Within r2SCAN+rVV10, the reaction MoO2Cl2 → MoO2Cl* + Cl* at a full inhibitor layer of butanethiol (bound by BuSH + OH* → C4H9S* + H2O; 3.3 per nm²) on amorphous HfO2 with 6.7 OH per nm² (1.19 nm² cell) (remark: not checked against measurements; from a constrained structure, not a true saddle; one patch of a glass that a learned potential made) is found to have a ΔE‡ relative to the separated reactants of -0.73 eV, a reaction barrier from the adsorbed state of 0.51 eV and a shift of the transition-state energy by the inhibitor, inhibited less uninhibited surface, each at its best site of 1.00 eV.

Within transition-state theory on rev-vdW-DF2//r2SCAN+rVV10, benzotriazole adsorbed on bare Ru(0001) slab (1.01 nm² supercell, gas pressure 10 Pa) (remark: this method missed its lab check on desorption) is found to have a common logarithm of the fraction of sites occupied by the intact molecule at equilibrium at 250 °C, disregarding reactions of 0.0.

An O atom (bonded to 1 In, 1 Ga and 1 Zn; 2.66 Å from the defect) at an O vacancy holding one H (charge -1; as H on metal; the missing O was bonded to 2 Ga and 2 Zn; nearest metals Ga at 1.8 Å, Zn at 2.5 Å, Ga at 2.9 Å, In at 3.3 Å and Zn at 3.5 Å) in amorphous InGaZnO4 of low density (5.24 g/cm³) was studied in r²SCAN (remark: not checked against measurements; a learned potential made the glass; it may ionize in a larger cell; metals trap two of the electrons, and in HSE06 such forms are almost never as stable as charge +1; includes a lasting rearrangement of the glass; without the cell's charged background, about 0.2 eV higher per unit of positive charge; with the core hole its sign may differ), where its O 1s binding energy shift in the initial-state approximation, relative to the O mean in the pristine film equals 0.03 eV and its change in the atom's initial-state O 1s binding energy on introducing the defect equals -0.04 eV.

Within PBEsol (partly with r2SCAN force constants) + T-matrix and Boltzmann transport, Ba on Al's site in α-Al2O3 [R-3c] (charge -1, Ba relaxed off the site, no free-carrier scattering, averaged over directions) (remark: the same calculation in r2SCAN missed its lab check on dopants that give free carriers; the defect's scattering is probably a little low) is found to have a κ<sub>lat</sub>(300 K) at a defect concentration of 1×10¹⁷ cm⁻³ of 36.4 W/mK, a k<sub>L</sub> (300 K, defect conc. 1e18 cm⁻³) of 36.1 W/mK, a lattice thermal conductivity κ<sub>l</sub> (300 K, 1e19 defects/cm³) of 33.9 W/mK, a phonon thermal conductivity at 300 K and a defect density of 1 × 10²⁰ cm⁻³ of 24.2 W/mK and a κ<sub>lat</sub>(300 K) at a defect concentration of 1×10²¹ cm⁻³ of 10.7 W/mK.